First-principles data

cubic Cs2NaCdF6 [Fm-3m, No. 225], +2.4% biaxial strain in the (001) plane
functional: HSE06
V/N: 18.7 Å3/atom

AuPt [P-6m2]
functional: PBEsol
V/N: 19.7 Å3/atom

Ga4BP4Sb [R3m], at 9 GPa
functional: r2SCAN
V/N: 18.3 Å3/atom

AsSBr [P21/m]
functional: HSE06+D3
V/N: 26.2 Å3/atom